formula & space group & theory & result & measured \\
\hline
TlAg$_{2}$SrCl$_{8}$ & P2/m & r2SCAN+rVV10 & sizes of spin moments (with spin-orbit coupling, Ag) 0.19 μB & - \\
Pb2ScPaO6 & C2/m & r2SCAN shifted to the HSE06 gap + SOC & refractive index at long wavelengths 2.36; electronic permittivity 5.56; refractive index at 589 nm 2.47; birefringence at long wavelengths 0.064; birefringence at 589 nm 0.086; onset of direct absorption at 1 per μm 2.85 eV & - \\
Cr$_{5}$SiB$_{2}$ & I4/mcm & r2SCAN & electrons per atom (filled shells, Cr 3d) 5.1; band centre from the Fermi level (filled shells, Cr 3d) -2.63 eV; electrons per atom (filled shells, Si 3p) 3.0; band centre from the Fermi level (filled shells, Si 3p) -4.18 eV; electrons per atom (filled shells, B 2p) 2.6; band centre from the Fermi level (filled shells, B 2p) -4.45 eV & - \\
C$_{10}$H$_{8}$ClMnN$_{3}$O$_{2}$ & P$\bar{1}$ & r2SCAN+rVV10 shifted to the HSE06 gap & refractive index at 589 nm (at 41° from b) 1.57; refractive index at 589 nm (at 33° from c) 1.81; refractive index at 589 nm (at 48° from a) 1.96 & - \\
CoNiPt & Imm2 & r2SCAN & plasma frequency 6.05 eV; rms Fermi velocity 5.06 ×10⁵ m/s; resistivity times mean free path 8.39 ×10⁻¹⁶ Ω m²; lowest plasma frequency 5.42 eV; highest plasma frequency 6.95 eV; resistivity times mean free path along best axis 5.58 ×10⁻¹⁶ Ω m² & - \\
LaFeIrGe$_{2}$ & I$\bar{4}$m2 & r2SCAN & field gradient Vzz (La) -7.49 ×10²¹ V/m²; field gradient's asymmetry (La) 0.14; quadrupole coupling size (La) 37.3 MHz; highest NQR line (La) 7.98 MHz; field gradient Vzz (Fe) 1.83 ×10²¹ V/m²; field gradient's asymmetry (Fe) 0.90 & - \\
Bi2GeO5 & Pnma & r2SCAN shifted to the HSE06 gap + SOC & refractive index at long wavelengths 2.21; electronic permittivity 4.88; refractive index at 589 nm 2.30; birefringence at long wavelengths 0.119; birefringence at 589 nm 0.143; Abbe number 19 & - \\
C$_{4}$H$_{3}$NO$_{3}$ & P2$_{1}$/c & r2SCAN+rVV10 & field gradient Vzz (N) -5.99 ×10²¹ V/m²; field gradient's asymmetry (N) 0.51; quadrupole coupling size (N) 2.96 MHz; highest NQR line (N) 2.60 MHz & - \\
Sc$_{4}$InSnN & Cmcm & r2SCAN & states at Fermi level with spin-orbit coupling 0.10 per eV per atom & - \\
FeCoAl2 & P4/mmm & r2SCAN & interband ε2 (3 eV) 11; interband ε2 (5 eV) 10 & - \\
Hg$_{3}$GeS$_{2}$F$_{6}$ & P$\bar{3}$m1 & r2SCAN+rVV10 & quadrupole coupling size (S) 11.8 MHz; highest NQR line (S) 5.90 MHz; field gradient Vzz (F) 13.2 ×10²¹ V/m²; field gradient's asymmetry (F) 0.21 & - \\
AgPbSbS3 & P21/c & r2SCAN + SOC & r2SCAN gap with the coupling 1.19 eV & band gap 1.5 eV (freieslebenite) \\
VPt$_{7}$ & I4/mmm & r2SCAN & mean Bader basin volume (V) 8.9 Å³; mean Bader basin volume (Pt) 15.9 Å³ & - \\
CaRuSb & P4/nmm & r2SCAN & states at the Fermi level per eV per atom of its element (Ca 3d) 0.56; states at the Fermi level per eV per atom of its element (Ru 4d) 0.73; states at the Fermi level per eV per atom of its element (Sb 5s) 0.026; states at the Fermi level per eV per atom of its element (Sb 5p) 0.33 & - \\
LaRuIn$_{4}$ & Cmcm & r2SCAN & field gradient Vzz (La) 9.21 ×10²¹ V/m²; field gradient's asymmetry (La) 0.28; quadrupole coupling size (La) 45.9 MHz; highest NQR line (La) 9.75 MHz; field gradient Vzz (Ru) -3.39 ×10²¹ V/m²; field gradient's asymmetry (Ru) 0.82 & - \\
double perovskite LiBa$_{2}$OsO$_{6}$ & - & r2SCAN & field gradient Vzz (Li) 0.00 ×10²¹ V/m²; field gradient Vzz (Ba) 0.00 ×10²¹ V/m²; field gradient Vzz (Os) 0.00 ×10²¹ V/m²; field gradient Vzz (O) 3.04 ×10²¹ V/m²; field gradient's asymmetry (O) 0.00; quadrupole coupling size (O) 1.88 MHz & - \\